Calculated properties

formula	case	functional	remark	log10(A / s⁻¹) for the reaction from the adsorbed state at 250 °C	log10 of the rate constant from the adsorbed state in s⁻¹ at 250 °C
non-crystalline SiO2 with 4.1 surface OH groups per square nanometer	reaction Ru(PhEt)(Et-chd) → Ru(PhEt)* + Et-chd (Ru(PhEt)(Et-chd) = (1-ethyl-1,4-cyclohexadiene)(ethylbenzene)ruthenium) at a full inhibitor layer of butylphosphonic acid (bound by BuPO3H2 + OH* → PC4H10O3* + H2O; 3.4 per nm²), less one molecule per cell,, 1.45 nm² cell, gas at 10 Pa	transition-state theory on r2SCAN+rVV10	not checked against measurements; from a constrained structure, not a true saddle; one patch of a glass that a learned potential made; the constraint may raise the top; the slab has a lower form; the true top may be higher; with estimated vibrations	13.1	-17.1
clean Ru(0001)	reaction Ru(tmm)(CO)3 → Ru(tmm)(CO)2* + CO* (Ru(tmm)(CO)3 = tricarbonyl(trimethylenemethane)ruthenium) at a full inhibitor layer of trimethylamine (bound by NMe3 → C3H8N* + ½ H2; 3.2 per nm²), less one molecule per cell,, 1.57 nm² cell, gas at 10 Pa	transition-state theory on r2SCAN+rVV10	not checked against measurements; from a constrained structure, not a true saddle; the inhibitors move aside, over an unknown barrier; the top may be a constrained point on the way into the layer; with estimated vibrations	12.8	7.5